DFT results

## Na4SiGeO6 (space group Cm), 2 + 2 superlattice
HSE06 results
ρ_calc: 2.972 g cm⁻³
average distance from each atom to its closest neighbor: 1.880 Å
unit-cell parameter a: 6.172 Å
lattice constant b: 10.71 Å
lattice constant c: 9.766 Å
β (conventional cell): 90.01 degrees

## ordered InSe₀.₅S₀.₅ (space group P4/mmm, no. 123), periodic 1/1 multilayer
r2SCAN results
formation energy per atom: -0.54 eV per atom

## CoNi₃Se₄ (space group P-43m, no. 215)
r2SCAN+rVV10 results
mean atomic volume: 18.2 Å^3/atom

## NbVCr4 (space group F-43m), 1 + 1 superlattice
HSE06 results
DOS near EF (about ±0.4 eV): 0.717 states/eV per atom